Within LDA+U, a Ga dopant on a vanadium site (site 4 of 4) in VOF₂ (space group #1) (substituted fraction x = 1/12) is found to have a total magnetic moment per cell of 10 Bohr magnetons and a largest atomic spin magnetic moment of 1.632 Bohr magnetons.

A Cu dopant on a Co site (site 1 of 2) in MgCo (space group #227) (substituted fraction x = 1/12) was studied in HISS, where its average DOS within approximately ±0.4 eV of the Fermi level equals 0.297 states/eV per atom, its spin polarization near the Fermi level equals -1.07 %, its total magnetic moment per cell equals 21.15 Bohr magnetons and its largest atomic spin magnetic moment equals 2.026 Bohr magnetons.

An Al dopant on a Mg site in Ca₂MgCu₂ (space group #164) (substituted fraction x = 1/6) was studied in r2SCAN, where its substitutional energy equals -0.8 eV.

Within r2SCAN-L, AuSnBi (space group F-43m) (remark: doubtful: it includes the strain energy of another functional's geometry) is found to have an E_form of 0.0 eV per atom.

The (001) surface of ScGe (space group Pnma) (5.4 Å film) was studied in HSE06 (remark: doubtful: it includes the strain energy of another functional's geometry), where its E_surf equals 1.6 J m⁻².

In₂PAs (space group #8) was studied in SevenNet-l3i5 (machine-learned potential), where its E_form equals -0.2 eV per atom.

A Zn dopant on an Ir site in A15 Mo₃Ir (substituted fraction x = 1/8) was studied in vdW-DF, where its average DOS within approximately ±0.4 eV of the Fermi level equals 1.028 states/eV per atom.

Within HSE12, a neutral Re antisite on the Nb site (site 2 of 2) in Nb₂WReSe₈ (space group #25) (simulation box of 24 atoms) is found to have a total magnetic moment per cell of 0.877 Bohr magnetons and a largest atomic spin magnetic moment of 0.228 Bohr magnetons.

Mg2Rh3In (space group P4/mmm) was studied in HSE06, where its calculated bandgap equals 0.0 eV.

Within PET-OMat-S (machine-learned potential), a Bi dopant on a Si site in zircon (ZrSiO₄) (substituted fraction x = 1/8) is found to have a substitutional energy of 8.8 eV.

Within WC, a neutral native Ga interstitial in Ga₃Al₃P₄Sb₂ (space group #8) (supercell size: 36 atoms, reference: pure elements) (remark: doubtful: it includes the strain energy of another functional's geometry) is found to have a defect formation energy of 2.4 eV.

the (100) Nb₆VPd surface (space group #139) (thickness t = 11.4 Å) was studied in PBEsol, where its E_surf equals 2.4 J m⁻².

Within PBEsol, Rh2InP (space group Pmmn) (remark: without LO-TO splitting) is found to have a highest optical phonon frequency at Γ of 427 1/cm.

Within r2SCAN+SOC, a neutral B interstitial in Ag7Cu (space group P4/mmm) (32-atom cell, Cu-rich) (remark: doubtful: it includes the strain energy of another functional's geometry) is found to have a defect formation energy of 1.5 eV.

A neutral native Ag interstitial in CsRbAgSb (space group #11) (supercell size: 32 atoms, reference: pure elements) was studied in PBEsol+D3 (remark: doubtful: it includes the strain energy of another functional's geometry), where its defect formation energy equals 1.9 eV.

Within HSE06, a (001)-oriented slab of Fe₂PdNi₆ (ca. 7 Å thick, in the ordered crystal's own setting, outermost Ni sites occupied by Mn) (remark: doubtful: the cells may be in different spin or electronic states, so their differences needn't come from the stated change) is found to have a net magnetic moment μ of 2.0 μB/atom.

The (100) surface of Mn2Fe3Ni2 (space group C2/m) (14.8 Å film) was studied in HSE06 (remark: not the ground state; doubtful), where its WF equals 4.1 eV.

ZrFeCo₄ (space group #216) was studied in HISS (remark: doubtful: the average over energy may be far from the value at the Fermi level itself, and can even change the other way), where its average DOS within approximately ±0.4 eV of the Fermi level equals 0.311 states/eV per atom and its spin polarization near the Fermi level equals 11.21 %.

Within HSE06, the (100) Ca₂CuFeO₃Se surface (space group #129) (thickness t = 7.6 Å) is found to have a largest atomic spin magnetic moment of 4.009 Bohr magnetons.

The (110) surface of GdPtSi (space group I41md) (7.2 Å film) was studied in HISS, where its net magnetic moment μ equals 2.4 μB/atom.

Within r2SCAN, a neutral N vacancy (4-fold site) in Hf₄N₅ (space group #87) (N-rich limit, 36-atom supercell) (remark: doubtful) is found to have a defect formation energy of 3.8 eV.

Al substituting for Si in Ti10Ge3Si3 (space group P-62m) (1 in 6) was studied in r2SCAN, where its a-axis lattice constant equals 7.513 Å, its unit cell dimension c equals 5.170 Å, its average nearest-neighbor distance at the 11-coordinate dopant site equals 2.765 Å and its ΔV/V (per-atom volumes) equals 0.799 %.

the (010) Cd₃Hg₂Se₂Te₃ surface (space group #8) (thickness t = 4.5 Å) was studied in r2SCAN, where its electron affinity equals 3.7 eV.

A Zn dopant on a Mg site in MgBeSn₂P₄ (space group #82) (substituted fraction x = 1/4) was studied in HSE06 (remark: doubtful: it includes the strain energy of another functional's geometry), where its substitutional energy equals 0.4 eV.